DFT results

ZnGaAlO4 [Imma], +1.2% isotropic strain within the (001) plane; DFT-PBEsol; calculated band gap: 3.1 eV
TaMo3Se8 [P-6m2]; GFN1-xTB (tight binding); calculated band gap: 0.0 eV
diamond cubic Si [Fd-3m]; GW (G0W0 from PBE); calculated band gap: 1.1 eV; vs expt.: band gap = 1.1 eV (diamond structure, 0 K)
Cu2InScO4 [P-3m1], in the unit cell of Cu2InAlO4; DFT-r2SCAN; calculated band gap: 1.2 eV
AlNbO4 [Cmmm], uniaxially strained by +3% along [001]; GW (G0W0 from PBE); calculated band gap: 3.2 eV
Sn2AsBr [Pmn21], +1% biaxial strain in the (010) plane; DFT (LDA); calculated band gap: 0.3 eV
ordered GaAs0.4Sb0.6 [R3m], +3% strain along [0001], no Poisson relaxation; DFT-PBE; calculated band gap: 0.0 eV
β-Y2Si2O7; DFT-PBE; calculated band gap: 4.9 eV
Mg2ZnO3 [P-3m1], -1.5% uniaxial strain along [0001], other dimensions held; GW (G0W0 from PBE); calculated band gap: 5.2 eV
Ga2Se2Te, nanosheet, in the unit cell of Sb2Se2Te; rSCAN; calculated band gap: 0.0 eV
AlCd2InO5 [P6_3/mmc], in the unit cell of ScCd2InO5; PBE0; calculated band gap: 2.3 eV
Pb2ZrSnO6 [P4mm]; PBE0@PBE; calculated band gap: 4.3 eV